DFT results

AlBN2, 2D slab
functional: HSE06@PBE
ionization energy: 6.28 eV

trigonal La2YSc3O9 [P3m1]
functional: r²SCAN
lattice constant a: 3.650 Å
lattice constant c: 17.20 Å
density: 5.402 g/cm³
mean distance to the nearest neighbour: 2.227 Å

Fe2CoCu [Pmmm]
functional: WC
theoretical band gap: 0.00 eV

trigonal Mg2Zn2S3Se [P3m1], +1.6% biaxial strain in the (0001) plane
functional: PBEsol
strain normal to the (0001) plane: -1.270 %